According to r2SCAN+D3(BJ)-ATM, neutral antisite Zr on the In sublattice (site 1 of 2) in InZr3 (space group P63/mmc, no. 194) (32-atom simulation cell) (remark: doubtful: the average over energy may be far from the value at the Fermi level itself, and can even change the other way) has a density of states within about 0.4 eV of the Fermi energy of 0.934 states/eV per atom. According to HISS, Cd incorporated on the Zn sublattice (5-fold site) in Rh2SrZn2 (space group Fmmm, no. 69) (1/12 substitution) has a density of states within about 0.4 eV of the Fermi energy of 0.316 states/eV per atom. According to r2SCAN+rVV10, rhombohedral CNi3 has a density of states within about 0.4 eV of the Fermi energy of 0.574 states/eV per atom. At the r2SCAN level, neutral antisite Sn on the Se sublattice (site 2 of 2) in La4SbSe2Sn (space group P2/m, no. 10) (32-atom simulation cell) shows a density of states within about 0.4 eV of the Fermi energy of 0.305 states/eV per atom. According to PBEsol, In3Y (space group C2/m, no. 12) has a density of states within about 0.4 eV of the Fermi energy of 0.419 states/eV per atom. According to vdW-DF3-opt2, a neutral H interstitial in Ge2Nb5Sb (space group I4/mcm, no. 140) (32-atom simulation cell) has a density of states within about 0.4 eV of the Fermi energy of 0.588 states/eV per atom. At the r2SCAN level, Hg substituting for Al (8-fold site) in NbRh2Al3 (space group P4/mmm) (1 in 12) shows a density of states within about 0.4 eV of the Fermi energy of 0.349 states/eV per atom. At the LDA level, SrAg2Al3 (space group P6/mmm) shows a density of states within about 0.4 eV of the Fermi energy of 0.291 states/eV per atom. At the PBEsol level, a neutral Si-on-Fe antisite in CaFeNiSi2 (space group I-4m2) (45-atom cell) shows a density of states within about 0.4 eV of the Fermi energy of 0.570 states/eV per atom. At the HSE06 level, CHf2Rh6 (space group Fm-3m, no. 225) shows a density of states within about 0.4 eV of the Fermi energy of 0.439 states/eV per atom. At the r2SCAN level, Hf4NbC2N3 (space group I4mm) shows a density of states within about 0.4 eV of the Fermi energy of 0.285 states/eV per atom. According to PBEsol, GaO5SrW (space group C2/c, no. 15) has a density of states within about 0.4 eV of the Fermi energy of 0.356 states/eV per atom, a shear modulus (VRH average) of 44.52 GPa, an isotropic Young's modulus in the Voigt–Reuss–Hill (VRH) scheme of 117.7 GPa, a Poisson's ratio (Hill) of 0.322, a polycrystalline longitudinal elastic wave velocity vl of 5.078 km/s and a polycrystalline shear wave velocity of 2.604 km/s. According to PBEsol, IrMnTi4 (space group P4/mmm, no. 123) has a density of states within about 0.4 eV of the Fermi energy of 1.188 states/eV per atom, a degree of spin polarisation around EF of -1.85 % and a largest local magnetic moment (spin contribution) of 0.097 μ_B. At the LDA level, Sn incorporated on the Ga sublattice in GaScZn2 (space group P4/mmm, no. 123) (1/8 substitution) shows a density of states within about 0.4 eV of the Fermi energy of 0.524 states/eV per atom. According to TASK, La3PdPtGe4 (space group Cm) has a density of states within about 0.4 eV of the Fermi energy of 0.410 states/eV per atom. At the r2SCAN level, AgPt5Zn6 (space group Cmmm, no. 65) shows a density of states within about 0.4 eV of the Fermi energy of 0.219 states/eV per atom.